Computed values

DFT-HSE06 gives Si on Hf's site next to Ta on Hf's site in monoclinic HfO2 (P21/c) (charge 0, spin 1/2, about C1 symmetry, nucleus: O with 1 Ta at 2.04 Å and 2 Hf at 2.10 to 2.14 Å, 2.77 Å from the atom with the most spin) a ¹⁷O Fermi contact term of -41.3 MHz, a ¹⁷O anisotropic hfi parameter (A∥ − a)/2 of -3.44 MHz, an e²qQ/h for ¹⁷O of -1.71 MHz, a quadrupolar asymmetry parameter ηQ of 0.73, a net spin within the atom's Voronoi cell of 0.046 electrons and a s-orbital spin population in the atom's PAW sphere of 0.005 electrons. PBEsol on HSE06 geometries gives a carbon substitutional on oxygen complexed with a magnesium substitutional on zirconium in monoclinic O2Zr (P21/c) (charge 0, spin 1, on the O site with 3 Zr at a mean 2.09 Å, about C1 symmetry, nucleus: O with 1 C at 1.32 Å, 1 Mg at 2.16 Å and 2 Zr at 2.21 to 2.75 Å, 1.32 Å from the atom with the most spin) a ¹⁷O Fermi contact term of -4.04 MHz, a ¹⁷O anisotropic hfi parameter (A∥ − a)/2 of 11.8 MHz, an e²qQ/h for ¹⁷O of -4.90 MHz and a net spin within the atom's Voronoi cell of 0.287 electrons. r2SCAN on HSE06 geometries predicts that Ga on Al's site next to La on Al's site in α-Al2O3 (R-3c) (charge -1, spin 1/2, about C1 symmetry, nucleus: O with 3 Al at 1.81 to 1.92 Å and 1 Ga at 1.98 Å, 1.98 Å from the atom with the most spin) (remark: this charge is never the stable one; in a test radical the isotropic part was over 25% off the all-electron value) has a ¹⁷O Fermi contact term of -163 MHz and a ¹⁷O anisotropic hfi parameter (A∥ − a)/2 of -17.3 MHz.